{"formula": "reaction of the F⁻ anion with VO(OH)2–OVO(OH)2 (model compound for V2O5) that cleaves the V–O linkage in water", "case": "3 additional explicit water molecules, 1 M etchant, pathway in which the metal first binds the incoming group", "xc": "ωB97M-V/C-PCM//B3LYP-D4", "remark": "this method missed its lab check; includes the metal's uptake of water; the metal may hold too few waters; forms with a further bridge, which can be much lower, were left out", "Gibbs free energy of the intermediate (bond intact, new non-water ligand on the metal) relative to the separated reactants at 25 °C [kJ/mol]": -32.4, "ΔG of the product complex vs. separated reactants (25 °C) [kJ/mol]": -6.5}
{"formula": "acid hydrolysis of the Ga–Sb bond in the GaSb cluster model GaCl2(H2O)-SbH2 by aqueous H3O⁺", "case": "reactants plus 3 explicit H2O, etchant conc. 1 M, hydrolysis route", "xc": "ωB97M-V/SMD//B3LYP-D4", "remark": "this method missed its lab check; includes the metal's uptake of water; the metal may hold too few waters", "G_INT − ΣG(isolated reactants) at 25 °C for the intact-bond intermediate with nothing new on the metal apart from water [kJ/mol]": 45.0}
{"formula": "Sn–N bond scission by HF(aq) in the Sn(OH)3-NHSn(OH)3 cluster model of an oxidized Sn nitride surface", "case": "3 additional explicit water molecules, 1 M etchant, pathway in which the metal first binds the incoming group", "xc": "r2SCAN-D4/SMD//B3LYP-D4", "remark": "this method missed its lab check; includes the metal's uptake of water; the metal may hold too few waters; forms with a further bridge, which can be much lower, were left out", "Gibbs free energy of the intermediate (bond intact, new non-water ligand on the metal) relative to the separated reactants at 25 °C [kJ/mol]": -149.7, "relative Gibbs energy of TS2 (Sn-N cleavage and H transfer, 25 °C, separated reactants = 0) [kJ/mol]": -78.6, "ΔG of the product complex vs. separated reactants (25 °C) [kJ/mol]": -156.1}
{"formula": "aqueous-phase rupture of the Si–O linkage by H2O, facilitated by H3PO4, in hafnium silicate modeled as the cluster Si(OH)3-OHf(OH)3", "case": "3 added explicit waters, c(etchant) = 1 mol/L, along the associative path", "xc": "r2SCAN-D4/SMD//B3LYP-D4", "remark": "this method missed its lab check; includes the metal's uptake of water; the metal may hold too few waters; forms with a further bridge, which can be much lower, were left out", "Gibbs free energy of the intermediate (adduct) relative to the separated reactants at 25 °C [kJ/mol]": 2.9, "ΔG of the product complex vs. separated reactants (25 °C) [kJ/mol]": -83.5}